orthorhombic YSc$_2$InN$_4$ (Pmm2), +2% biaxial strain in the (001) plane
functional: DFT (PBEsol)
mean electron mass: 0.26 electron masses

orthorhombic VTaO$_4$ (Cmc2$_1$)
functional: BLYP
mean electron mass: 1.42 electron masses

anatase (titanium dioxide)
functional: rev-vdW-DF2
mean electron mass: 0.57 electron masses
experimental value: electron mass = 1 m_e (anatase, smallest effective mass, slightly oxygen-deficient)

monoclinic ordered Na$_{0.75}$Li$_{0.25}$AlO$_2$ (C2)
functional: DFT (PBEsol)
mean electron mass: 0.44 electron masses

trigonal LaGe$_2$SbTe$_5$ (P3m1)
functional: DFT (PBEsol)
mean electron mass: 0.23 electron masses

LiGaO2 (P4/mmm), -1.6% uniaxial strain along [001]
functional: LAK
mean electron mass: 0.23 electron masses

tetragonal Pb$_3$ZrTi$_2$O$_9$ (P4mm), +1.5% biaxial strain in the (001) plane
functional: DFT (PBEsol)
mean electron mass: 0.83 electron masses

A-lanthanum oxide, +1.6% biaxial strain in the (0001) plane, other dimensions held
functional: TPSS
remark: doubtful
mean electron mass: 1.34 electron masses

Ga4Al2P3Sb3 (P-4m2), +1.2% uniaxial strain along [110]
functional: DFT (PBE)
remark: doubtful: the gap is so narrow that the bands may be inverted
mean electron mass: 0.05 electron masses

monoclinic HfGeSi$_2$O$_8$ (Pm), -1.5% biaxial strain in the (010) plane
functional: DFT (PBE)
mean electron mass: 0.57 electron masses

monoclinic Ga$_3$PAsSb (Cm)
functional: DFT (PBEsol)
mean electron mass: 0.04 electron masses

LiBiWO6 (Imma)
functional: DFT (PBEsol)
mean electron mass: 0.82 electron masses